Simulation summary

Formula & Symmetry & System & Theory & Remark & Result \\
\hline
C + S system (two neutral atoms in free space) & - & lowest electronic state found, classical scattering, repulsive part of the potential, vs. center-of-mass energy & scalar-relativistic Hartree-Fock & not checked against measurements; the basis may hold a barely bound electron too tightly & momentum-transfer cross section (at 3000 eV) 0.154 Å² \\
Cu & Fm-3m, #225 & substitutional-interstitial Si-H pair (Si on the Cu site), separated by 3.99 Å, 1 host atom adjacent to both, 6 Cu around H, 108-site supercell & DFT (r2SCAN) & - & shortest H-Cu distance 1.82 Å \\
Ru(acac)3 adsorbed on Ru/Si-terminated CsCl-type RuSi(110) & - & acac: acetylacetonate & RPBE//rev-vdW-DF2 & the same calculation in rev-vdW-DF2 missed its lab check & adsorption energy (negative if bound) 2.08 eV; formation energy (against Ru(s), CH4(g), H2O(g) and H2(g)) 22.05 eV \\
low-density amorphous InGaZnO4 (5.53 g/cm³) & - & Ga atom (bonded to 5 O at 1.91 to 2.19 Å), quenched structure 2, no defects & DFT (r2SCAN) & such values missed their lab check; a learned potential made the glass & quadrupole coupling C_Q of ⁷¹Ga 9.6 MHz; field-gradient asymmetry η 0.74 \\